Na/Sc co-substituted wurtzite ZnO with cation-site fractions of 8.33% Na and 8.33% Sc, zero stress, single Zn$_{40}$Na$_4$Sc$_4$O$_{48}$ SQS, homogeneous polarization switching via the nonpolar h-BN-like phase; HSE06 on r2SCAN+rVV10 geometries; theoretical band gap (at the transition state) 2.76 eV
4H-SiC(000$\bar{1}$) (top C atoms each bonded to one H) after replacing 6.1 H/nm² with F, removal of one surface atom as SiF(g), in-plane supercell area: 0.98 nm2; rev-vdW-DF2//r2SCAN+rVV10 (remark: not checked against measurements; a rebuilt layer, which a real surface needn't reach; an upper bound; on the hexagonally stacked one of this polytype's two terraces); removal energy (at the easiest site found, with any ligands taken from the surface) 8.69 eV
amorphous InGaZnO4 of low density (5.24 g/cm³), metal atom (of those within 4 Å) whose 1s level changes most at interstitial H (charge +1); LAK on r2SCAN geometries (remark: such values missed their lab check; a learned potential made the glass; some sites include a lasting rearrangement of the glass); size of the quadrupole coupling C_Q of ⁶⁷Zn (mean over 16 sites where that is Zn) 32.6 MHz; size of the quadrupole coupling C_Q of ⁶⁷Zn (lowest of 16 sites where that is Zn) 13.3 MHz; size of the quadrupole coupling C_Q of ⁶⁷Zn (highest of 16 sites where that is Zn) 51.8 MHz; scatter (1σ) of the size of the quadrupole coupling C_Q of ⁶⁷Zn (over 16 sites where that is Zn) 11.4 MHz; size of the quadrupole coupling C_Q of ⁶⁷Zn (mean over the 12 sites where it's bonded to 4 O) 27.0 MHz
alpha-aluminum oxide (R$\bar{3}$c, no. 167), Be$_{\mathrm{Al}}$ defect, charge +2, spin 3/2, about C3 symmetry, nucleus: Al with 6 O at 1.85 to 1.97 Å, 3.41 Å from the atom with the most spin, mean of 3 alike; DD-PBE0 on HSE06 geometries; quadrupole coupling eQVzz/h of ²⁷Al 1.96 MHz; net spin on the atom (in its Voronoi cell) -0.001 electrons
AlAs (aluminum arsenide) (F$\bar{4}$3m, no. 216), substitutional Mg on the Al site at the As-core 30° Shockley partial, Burgers vector 1/6⟨112⟩, line along ⟨110⟩, glide plane (111), core structure: glide set, with its core atoms paired along the line, one defect per 16.1 Å of line; HSE06 on r2SCAN geometries (remark: the same calculation in r2SCAN missed its lab check in Si; includes the potential of a charged line, which depends on the cell); binding energy to the dislocation (positive if they attract, Fermi level 0.68 eV above the valence band) 0.57 eV; binding energy to the dislocation (positive if they attract, Fermi level 1.34 eV above the valence band) 0.57 eV
reaction Ru(C2H5)Cp(CO)2* → RuCp(CO)2* + C2H5* on Ru(0001) precovered with 5.0 C2H5 per nm², periodic surface cell of 1.59 square nanometres; rev-vdW-DF2 (remark: the layer rearranges into a higher form than its reference, and a lower one may exist; the search may have missed a lower arrangement of the layer); Ru-C distance in the transition state (breaking bond) 3.13 Å; magnitude of the transition state's imaginary frequency (rigid slab) 189 cm-1; net Bader charge on the adsorbate in the transition state -1.07 e; zero-point correction to the forward barrier -0.11 eV
Zr at the Σ9 (111)/($\bar{1}$$\bar{1}$5)[1$\bar{1}$0] ATGB of fcc Cu, solute at the most compressed Cu site of the GB, 1 atom per 1.00 nm²; r²SCAN (remark: this method missed its lab check); segregation energy from a substitutional site in bulk Cu (negative if bound) 0.49 eV
Al(CH3)3 adsorbed on Al-terminated γ-TiAl(110) precovered with 3.7 CH3CH(CH3)O per nm², periodic surface cell of 1.37 square nanometres; RPBE//rev-vdW-DF2 (remark: the search may have missed a lower arrangement of the layer; a rough estimate, and no saddle); energy to press the molecule through the layer, relative to the gas 2.13 eV
hydroxylated anatase TiO2(001), with 4.7 terminal OH per nm², recoil ejection of H from the surface, kick along the outward normal to the H atom, which has 1 H-O bond to the surface and is outermost, 1.28 nm² cell at 0 K, one trajectory after a recoil of 5.955 eV; r2SCAN molecular dynamics; kinetic energy of the H along the normal (at 1.71 fs) 3.76 eV; kinetic energy of the H along the normal (at 4.1 fs) 1.38 eV; kinetic energy of the H along the normal (at 8.46 fs) 0.41 eV; kinetic energy of the H along the normal (at 15.19 fs) 0.21 eV
bond-breaking attack by aqueous HF, with H$_3$O⁺ present, on the Hf–O bond of the Hf-silicate model cluster Hf(OSiH$_3$)$_2$(OH)–OSiH$_3$, pathway with the new ligand coordinating to the metal first, 3 additional explicit waters, preformed etchant complex at 1 mol/L; PBE0-D3(BJ)/SMD//B3LYP-D4 (remark: this method missed its lab check; the metal has fewer neighbors than in many solids, so may react far more easily than its film; the metal may hold too few waters; ωB97M-V's barriers on metals are below measured ones; forms with a further bridge, which can be much lower, were left out); Gibbs energy barrier at 25 °C (largest rise from the reactants or any minimum reached first, even off the path) 37.2 kJ/mol; log10 of the Eyring rate per bond in s⁻¹ (25 °C, 1 mol/L of preassociated etchant) 6.3
RhCl(PF₃)₂(ads) → RhCl(PF₃)(ads) + PF₃(ads) on Si-covered Rh(211), initial Si coverage 4.5 atoms nm⁻², surface cell area 1.78 nm²; harmonic transition-state theory on r2SCAN+rVV10//rev-vdW-DF2 (remark: the same calculation in rev-vdW-DF2 missed its lab check on clean surfaces' barriers; a bond is so stretched that an adsorbate may be little more than its pieces; it may split as it lands; no saddle, as the path falls straight to the products; the slab's lower magnetic state isn't used; may be too fast, as any rise to the separated fragments isn't counted; further bonds break past the saddle); log10 of the forward rate constant in s⁻¹ (200 °C) 13.0; log10 of the forward rate constant in s⁻¹ (300 °C) 13.1; log10 of the forward rate constant in s⁻¹ (400 °C) 13.1
NH$_2$/Ge(111):H, with each top-layer Ge bonded to a single H, associative (non-dissociative) adsorption at 0.80 nm⁻²; r2SCAN+rVV10 (remark: not checked against measurements; at best metastable, as a reacted form is lower in r2SCAN+rVV10; a bond of the surface opens); adsorption energy (negative if bound) -0.80 eV
product complex of the gas-phase silylation Co(acac)2 + Si2H6 → Co(SiH3)(acac) + SiH3OC(CH3)(CHC(CH3)(O)), quartet; acac: acetylacetonate; ωB97M-V//ωB97X-D3(BJ) (remark: not checked against measurements); enthalpy at 298 K relative to the separated reactants 36.1 kJ/mol
the aqueous equilibrium [Hg(NH2OH)(H2O)5]²⁺ ⇌ [Hg(NH2OH)(OH)(H2O)2]⁺ + 2 H2O + H⁺, ligand, in any protonation state: hydroxylamine; r2SCAN-D4/SMD//B3LYP-D4 with no outer waters and a literature proton hydration energy (remark: the same calculation in ωB97M-V/SMD missed its lab check; the method's mean absolute error on like measurements is 4.0 log units); pKa at 25 °C -2.2
reaction 18/5 CuAl(s) + Al(C2H5)3(g) → 2/5 Cu9Al4(s) + 3/4 Al4C3(s) + 15/4 CH4(g); rev-vdW-DF2 (remark: this method missed its lab check, putting depositions too far uphill); electronic reaction energy -2.62 eV; reaction free energy with each gas at 1 bar (200 °C) -4.14 eV; reaction free energy with each gas at 1 bar (300 °C) -4.41 eV; reaction free energy with each gas at 1 bar (400 °C) -4.67 eV
a-InGaO (In:Ga = 1:5), Ga atom (bonded to 5 O; to 4 O without the defect; 3.85 Å from the defect) at an O vacancy (charge +2; the missing O was bonded to 2 In and 2 Ga; nearest metals Ga at 1.7 Å, Ga at 2.2 Å, In at 2.5 Å, In at 2.9 Å and Ga at 3.1 Å); r²SCAN (remark: such values missed their lab check; a learned potential made the glass; includes a lasting rearrangement of the glass; the sign means little, as η is near 1); quadrupole coupling C_Q of ⁷¹Ga 24.4 MHz; field-gradient asymmetry η 0.98
amorphous In-Ga-Zn-O (In:Ga:Zn = 2:1:1), Zn atom (bonded to 4 O; to 5 O without the defect; 3.19 Å from the defect) at interstitial H (charge -1; as H on metal; nearest metals In at 1.8 Å, In at 1.9 Å, Zn at 2.7 Å, Zn at 3.0 Å and In at 3.2 Å); r²SCAN (remark: such values missed their lab check; a learned potential made the glass; usually not the lowest form at this charge); quadrupole coupling C_Q of ⁶⁷Zn 30.2 MHz; field-gradient asymmetry η 0.69
ScF3(100) at its fivefold site, reaction Sc* + 3 F* + iPrOH(g) → Sc vacancy + ScF2(OiPr)(g) + HF(g) at a top Sc atom (originally bonded to 5 F), 1.62 nm² cell; HSE06-D3(BJ)//r2SCAN+rVV10 (remark: r2SCAN+rVV10 missed its lab check on which materials etch; includes a rearrangement of the surface; the vacancy's form may be peculiar to r2SCAN+rVV10); overall reaction energy per atom removed 6.27 eV
Lu–Hg pair (neutral atoms, isolated), most stable electronic state found, E = 0 for the dissociated atoms; scalar-relativistic PBE0 (remark: not checked against measurements); interaction energy (1 Å apart) 307.1 eV; interaction energy (1.1 Å apart) 193.4 eV; interaction energy (1.2 Å apart) 124.6 eV; interaction energy (1.3 Å apart) 81.68 eV; interaction energy (1.4 Å apart) 54.31 eV; interaction energy (1.5 Å apart) 36.55 eV
clean GaAs(001)-c(4×4)β, reaction AsH2C(CH3)3(g) → AsHC(CH3)3* + H* (dissociative adsorption) at the two atoms of one dimer (bare As and bare As), the dimer is the middle one of its block, 1.28 nm² cell; r2SCAN+rVV10; As-As distance at the transition state (a bond that the reaction forms) 2.75 Å; H-As distance at the transition state (a bond that the reaction forms) 1.79 Å; As-H distance at the transition state (a bond that the reaction breaks) 1.94 Å; lower bound on the transition state's imaginary frequency 312 cm-1
monolayer ZrS2 on a polar monolayer of α-In2Se3-type In2Te3, 2×2 on √3×√3 cells, rotated by 30°, the polar layer strained to fit, the polar layer's dipole away from ZrS2, which lies on its sixfold side; r2SCAN+rVV10 (remark: not checked against measurements); valence band offset (ZrS2's edge minus the polar layer's) -1.020 eV; valence band edge of ZrS2 relative to the vacuum below the polar layer -5.654 eV; conduction band offset (ZrS2's edge minus the polar layer's) -0.379 eV; conduction band edge of ZrS2 relative to the vacuum below the polar layer -4.138 eV
gaseous guan, name: the neutral radical of the N,N'-diisopropyl-2-dimethylamidoguanidinato ligand; G0W0@ωB97X-D3(BJ)//ωB97X-D3(BJ) (remark: not checked against measurements); binding energy of occupied level 13 (counted from the highest, with levels of like energy grouped) 13.9 eV; binding energy of occupied level 14 (counted from the highest, with levels of like energy grouped) 13.9 eV; binding energy of occupied level 15 (counted from the highest, with levels of like energy grouped) 14.4 eV; binding energy of occupied level 16 (counted from the highest, with levels of like energy grouped) 14.7 eV; binding energy of occupied level 17 (counted from the highest, with levels of like energy grouped) 15.1 eV; binding energy of occupied level 18 (counted from the highest, with levels of like energy grouped) 15.4 eV
first transition state in the aqueous cleavage of the Hf-O bond of Hf(OH)3-OTi(OH)3 (a cluster model of doped or mixed HfO2) by HF2⁻, 3 further explicit waters, etchant at 1 mol/L, a path on which the metal first binds the new group; at this point: Hf-F forms; ωB97M-V/SMD//B3LYP-D4; Hf-O Wiberg bond order (bond to the leaving group) 0.68; Hf-F Wiberg bond order (forming bond) 0.10
gaseous Mo(NtBu)Br, name: bromo(tert-butylimido)molybdenum; G0W0@ωB97X-D3(BJ)//ωB97X-D3(BJ) (remark: not checked against measurements); binding energy of occupied level 1 (counted from the highest, with levels of like energy grouped) 8.0 eV; binding energy of occupied level 2 (counted from the highest, with levels of like energy grouped) 8.9 eV; binding energy of occupied level 3 (counted from the highest, with levels of like energy grouped) 10.0 eV; binding energy of occupied level 4 (counted from the highest, with levels of like energy grouped) 10.1 eV; binding energy of occupied level 5 (counted from the highest, with levels of like energy grouped) 10.4 eV; binding energy of occupied level 6 (counted from the highest, with levels of like energy grouped) 10.5 eV
2H-tungsten diselenide (P6$_3$/mmc, no. 194), H$_{\mathrm{i}}$–Ta$_{\mathrm{W}}$ center, 2H polytype, at the measured lattice, charge 0, C2v symmetry, local vibrational mode: the 2nd highest of 3; PBEsol; harmonic wavenumber 1365 cm-1
rhombohedral Bi2Te3 (R-3m), interstitial Li, with the pure elements as reservoirs; HSE06 (remark: a lower state may be missing; not checked against measurements); formation energy with Fermi level in mid gap -1.39 eV; most stable charge with Fermi level in mid gap 1 e; formation energy with Fermi level at valence band top (charge +1) -1.82 eV
reaction AlH* → Al* + H* on Al/Cu-terminated η2-CuAl(001) (axes b < c < a); rev-vdW-DF2; Al-H distance in the transition state (breaking bond) 3.20 Å; magnitude of the transition state's imaginary frequency (rigid slab) 81 cm-1; zero-point correction to the forward barrier -0.03 eV
MFM capacitor of tetragonal (P4mm) KNbO$_3$ (001) with its TiN(001) top and bottom electrodes shorted, 16 cation planes thick, ending in NbO2 below and KO above, rock-salt TiN strained to fit the film, started as one domain, polarized toward the top interface, polarity named as it started, planes counted from the interface that the polarization points away from; r2SCAN+rVV10 (remark: not checked against measurements; the electrode is strained by up to 6.0%; the film split into two opposed domains, so its polarization and field are only means); out-of-plane polar cation-anion offset in cation plane 7 0.06 Å; out-of-plane polar cation-anion offset in cation plane 8 0.02 Å; out-of-plane polar cation-anion offset in cation plane 9 -0.02 Å; out-of-plane polar cation-anion offset in cation plane 10 -0.04 Å; out-of-plane polar cation-anion offset in cation plane 11 -0.10 Å; out-of-plane polar cation-anion offset in cation plane 12 -0.09 Å
silicon-doped γ-InSe, R3m, with Si substituting for 3.12% of the In atoms (5.3×10²⁰ /cm³), bulk layered crystal, periodic neutral dopants, site beside 3 Se and 1 In (upper half of its layer, along z), undoped r2SCAN+rVV10 lattice, site symmetry 3m, no SOC; r2SCAN on r2SCAN+rVV10 geometries (remark: the same calculation in HSE06 missed its lab check; another form is close in energy, and other methods may prefer it); optical effective mass along c (undoped host with as many electrons in rigid bands) 0.324 m_e; optical effective mass perpendicular to c (undoped host with as many electrons in rigid bands) 0.357 m_e
aqueous-phase rupture of the Si–O linkage by the HF/H$_3$O⁺ pair in titanium silicate modeled as the cluster Si(OH)$_3$-OTi(OH)$_3$, reactants plus 3 explicit H2O, preformed etchant complex conc. 1 M, associative mechanism; ωB97M-V/SMD//B3LYP-D4 (remark: this method missed its lab check; the metal has fewer neighbors than in many solids, so may react far more easily than its film; the metal may hold too few waters; forms with a further bridge, which can be much lower, were left out); gas-phase electronic part of the Gibbs energy barrier at 25 °C -9.4 kJ/mol; continuum solvation part of the Gibbs energy barrier at 25 °C 35.6 kJ/mol; zero-point part of the Gibbs energy barrier at 25 °C 0.7 kJ/mol; thermal enthalpy part of the Gibbs energy barrier at 25 °C -2.3 kJ/mol; entropic (-TΔS) part of the Gibbs energy barrier at 25 °C 5.2 kJ/mol
Si vacancy near the Si$_4$O$_5$N$_2$/Si(001) interface, Si side of interface 1, d = 1.0 Å; HSE06 (remark: one site in one model; this method missed its lab check); transition level above valence band of Si (+1/0) 0.40 eV
aminated monoclinic HfO$_2$(001) slab with 3.8 NH$_2$ and 3.8 OH per nm², both in bridge sites, C atom (in C7H5CoO2; bonded to O and Co) of reacted CoCp(CO)2 (turned into C7H7CoNO2 (with NH2 from the slab, on Hf)), θ = 0.95 nm⁻²; r2SCAN ΔSCF on r2SCAN+rVV10 geometries (remark: not checked against measurements; the surface is metastable, as it has a lower form; other products may be lower); initial-state part of the C 1s shift (relative to C bonded to O and Co in gaseous CoCp(CO)2) -0.69 eV